Simulation summary

## monoclinic intermetallic CrPd<sub>2</sub>Au<sub>6</sub>(001) surface [C2/m], 18.2-Å-thick slab
PBEsol results
remark: not the ground state
γ<sub>surf</sub>: 1.40 J m⁻²

## Y4AuAl3 [P4/mmm], (110) surface, 10.1 Å film
r2SCAN+SOC results
remark: doubtful: it includes the strain energy of another functional's geometry
γ<sub>surf</sub>: 1.11 J m⁻²

## hexagonal Nb<sub>3</sub>CN<sub>2</sub>(10-10) surface [P-62m], 17.8-Å-thick slab
N12 results
remark: doubtful: it includes the strain energy of another functional's geometry
γ<sub>surf</sub>: 2.78 J m⁻²

## LaYAuZn [P4mm], (110) surface, 7.7 Å film
vdW-DF-C09 results
remark: doubtful: it includes the strain energy of another functional's geometry
γ<sub>surf</sub>: 1.37 J m⁻²

## BaPtGe3 [I4mm], (100) surface, 9.1 Å film
r2SCAN+SOC results
remark: doubtful: it includes the strain energy of another functional's geometry
γ<sub>surf</sub>: 0.78 J m⁻²

## Cs4BeP2 [R-3m], (10-10) surface, 8.6 Å film
PET-MAD-S 1.6 (machine-learned potential) results
γ<sub>surf</sub>: 0.30 J m⁻²

## SrRuFeGe2 (100) [I-4m2], 4.1 Å film
r2SCAN results
γ<sub>surf</sub>: 1.30 J m⁻²

## tetragonal intermetallic CaFeSn<sub>3</sub>(100) surface [I4mm], 4.7-Å-thick slab
r2SCAN results
remark: doubtful: it includes the strain energy of another functional's geometry
γ<sub>surf</sub>: 0.53 J m⁻²

## AuSn5P4 [I4/mmm], (110) surface, 11.1 Å film
rev-vdW-DF2 results
remark: doubtful: it includes the strain energy of another functional's geometry
γ<sub>surf</sub>: 0.54 J m⁻²

## rhombohedral potassium nitride KN<sub>3</sub>(11-20) surface [R-3m], 4.1-Å-thick slab
r2SCAN+rVV10 results
remark: doubtful: it includes the strain energy of another functional's geometry
γ<sub>surf</sub>: 0.20 J m⁻²

## orthorhombic zirconium titanium nitride ZrTi<sub>3</sub>N<sub>2</sub>(010) surface [Amm2], 6.9-Å-thick slab
HSE06 results
remark: doubtful: it includes the strain energy of another functional's geometry
γ<sub>surf</sub>: 2.23 J m⁻²

## rhombohedral intermetallic V<sub>3</sub>Mn<sub>2</sub>Al<sub>2</sub>(10-11) surface [R-3m], 3.5-Å-thick slab
r2SCAN results
remark: doubtful
γ<sub>surf</sub>: 2.20 J m⁻²